Calculated properties

Au2 Co3 Mn2 N1 Ni1 (Fmm2); optB88-vdW; calculated bandgap energy 0.0 eV
Bi1 Os1 Se1(010) slab (P21/c), 16.0 Å film; HSE; calculated bandgap energy 0.4 eV
Ni1 Pd2, slab model of the (001) surface, about 12 Å thick ({110} on the underlying cubic axes); PBEsol+DMFT; calculated bandgap energy 0.0 eV
As2 Li3 Y1, slab model of the (10-10) surface, about 11 Å thick (on the ordered crystal's own axes); HSE; calculated bandgap energy 0.7 eV
Au2 Ca1 Sn2 Sr1(11-20) slab (P-3m1), 9.6 Å film; HSE; calculated bandgap energy 0.0 eV
ZrNH (F-43m), (110) surface, 3.5 Å film; HISS; calculated bandgap energy 3.7 eV
Mn2FeB2 (P4/mbm); BEEF-vdW; calculated bandgap energy 0.0 eV
Mo2 Nb3 W1(001) slab (Imma), 13.6 Å film; HSE; calculated bandgap energy 0.0 eV
BaAgSn (P213), (001) surface, 7.3 Å film; HSE; calculated bandgap energy 0.3 eV
Br1 Cl1 (Cmcm); vdW-DF; calculated bandgap energy 1.4 eV
Mo1 Zn3(111) slab (Pm-3m), 11.0 Å film; HSE; calculated bandgap energy 0.0 eV
MgLa4Cu (P4/mmm), (101) surface, 10.6 Å film; HSE; calculated bandgap energy 0.0 eV
Al2 As1 In1 P2(10-10) slab (P63mc), 6.9 Å film; GGA-PBEsol; calculated bandgap energy 1.0 eV
Cu1 Dy1 Sn1 (P63mc); GGA-PBEsol; calculated bandgap energy 0.0 eV
La2PdAl6 (P-3m1), (10-10) surface, 10.5 Å film; HSE; calculated bandgap energy 0.0 eV
Ir8 S9 Te3 (P1); TPSSh; calculated bandgap energy 0.9 eV
In1 Sc2 Zr1(100) slab (I-4m2), 4.3 Å film; r²SCAN; calculated bandgap energy 0.0 eV
Ta4Co5 (I4/mmm), (100) surface, 4.0 Å film; WC; calculated bandgap energy 0.0 eV
In5 Pt1 Y3(10-10) slab (P-62m), 12.8 Å film; DFT-LDA; calculated bandgap energy 0.0 eV
Cd3 S1 Se4 Zn2(11-20) slab (R3m), 6.2 Å film; r²SCAN; calculated bandgap energy 2.1 eV
Al3 Ga2 Mg2(100) slab (C2/m), 9.4 Å film; r²SCAN; calculated bandgap energy 0.0 eV
As1 Ca2 P1 Sn2, slab model of the (110) surface, about 12 Å thick, with Sr for the outermost Ca; HISS+SOC; calculated bandgap energy 0.0 eV
Pd6 Pt2 V1(100) slab (Fmmm), 5.8 Å film; r²SCAN; calculated bandgap energy 0.0 eV
Ge1 Rh1 Ru1 Ta1, slab model of the (100) surface, about 8 Å thick, with Pt for the outermost Rh; GGA-PBEsol; calculated bandgap energy 0.0 eV